| Compound | Space group | System | Theory | Result |
|---|---|---|---|---|
| KMoO3 | Pm-3m | - | r2SCAN+rVV10 | density 5.09 g/cm³; energy above competing phases -33 meV/atom; cohesive energy 5.39 eV/atom; states at Fermi level 0.21 per eV per atom |
| tetragonal Zr15Ag2Hg2Sn | P4_2/m | - | r2SCAN+rVV10 | density 8.16 g/cm³; energy above competing phases 16 meV/atom; cohesive energy 5.25 eV/atom; states at Fermi level 0.74 per eV per atom |
| orthorhombic Li2ZnF4 | Cmmm | - | r2SCAN | density 3.56 g/cm³; energy above competing phases 68 meV/atom; cohesive energy 4.02 eV/atom |
| trigonal Zn7In2Te9 | P3m1 | - | r2SCAN | density 5.78 g/cm³; cohesive energy 2.49 eV/atom; states at Fermi level 0.068 per eV per atom |
| monoclinic Pt2Br3F5 | P2/c | - | rev-vdW-DF2 | density 6.40 g/cm³; energy above competing phases 11 meV/atom |
| Li2Ag8Pb5Mg5S20 | I-4 | - | r2SCAN+rVV10 | density 5.68 g/cm³; energy above competing phases 94 meV/atom; cohesive energy 3.52 eV/atom; states at Fermi level 0.26 per eV per atom |
| TaVSiO7 | P213 | - | r2SCAN | density 3.95 g/cm³; energy above competing phases 10 meV/atom; cohesive energy 6.60 eV/atom |
| monoclinic AlIrV2O8 | C2/m | - | r2SCAN+U | density 5.41 g/cm³; energy above competing phases 37 meV/atom |
| monoclinic Si3O3N2 | Cc | - | r2SCAN | density 2.75 g/cm³; energy above competing phases 16 meV/atom; cohesive energy 6.27 eV/atom |
| monoclinic LiSb2Te2 | Cm | - | r2SCAN+rVV10 | density 5.67 g/cm³; energy above competing phases 49 meV/atom; cohesive energy 2.81 eV/atom |
| monoclinic MgAl3SnN5 | P2_1 | - | r2SCAN | density 4.18 g/cm³; energy above competing phases 30 meV/atom; cohesive energy 5.12 eV/atom |
| orthorhombic Li3AlTe3 | Cmc2_1 | - | r2SCAN+rVV10 | density 3.82 g/cm³; cohesive energy 3.23 eV/atom |
| orthorhombic Cu2Mn2Mo3O12 | P2_12_12_1 | - | r2SCAN+U | density 4.78 g/cm³; energy above competing phases 40 meV/atom |
| Ra3Ti2O7 | I4/mmm | no spin | r2SCAN | density 8.11 g/cm³; cohesive energy 5.98 eV/atom |
| AgMg8Cd7Te16 | P1 | - | r2SCAN | density 4.74 g/cm³; energy above competing phases 27 meV/atom; cohesive energy 2.64 eV/atom; states at Fermi level 0.30 per eV per atom |
| Li4Cu2Zn7Al4Se16 | I-42m | - | r2SCAN | density 4.53 g/cm³; energy above competing phases 72 meV/atom; cohesive energy 3.32 eV/atom |
| SrCa15YCu31O64 | P1 | - | r2SCAN+U | density 5.05 g/cm³ |
| CeThO4 | R-3m | - | PBEsol | density 8.79 g/cm³; energy above competing phases 8 meV/atom |
| rhombohedral In9Sn7OTe15 | R3m | - | r2SCAN+rVV10 | density 6.54 g/cm³; energy above competing phases 97 meV/atom; cohesive energy 3.11 eV/atom; states at Fermi level 0.41 per eV per atom |
| tetragonal AgCd8 | I4/mmm | - | r2SCAN | density 8.88 g/cm³; energy above competing phases 40 meV/atom; cohesive energy 1.25 eV/atom; states at Fermi level 0.35 per eV per atom |
| tetragonal Ba4Hf2MoO10 | I4/mmm | spin polarisation off | r2SCAN | density 7.55 g/cm³; cohesive energy 6.47 eV/atom |
| tetragonal LuW2Mo | P4/nmm | - | r2SCAN | density 14.38 g/cm³; energy above competing phases 89 meV/atom; cohesive energy 6.39 eV/atom; states at Fermi level 0.54 per eV per atom |
| calcium ferrite-type NaScTiO4 | - | - | r2SCAN | density 3.88 g/cm³; energy above competing phases 13 meV/atom; cohesive energy 6.26 eV/atom |
| trigonal Ti4Au2C3 | P-3m1 | - | r2SCAN | density 9.02 g/cm³; cohesive energy 6.21 eV/atom; states at Fermi level 0.434 per eV per atom |